| crystal | system | functional | remark | C 1s binding energy (referenced to the vacuum level of the adsorbate-free surface, calibrated to one measured line) [eV] |
|---|---|---|---|---|
| (101) surface of α-cristobalite SiO₂ with a single-silanol density of 4.9 nm⁻² | C atom (in C7H12HfN; bonded to 3 H and N; C-N 1.45 Å) of the adsorbed product of the step O-Hf(C5H5)(NMe2)2* + H2 → O-HfH(C5H5)(NMe2)* + HNMe2 (earlier: HfCp(NMe2)3 binds at O-H and loses NMe2 as HNMe2), surface concentration Γ = 0.61 nm⁻² | HSE06 ΔSCF on r2SCAN+rVV10 geometries | its lab check passed, but had no case like this; the product may have lower forms | 291.02 |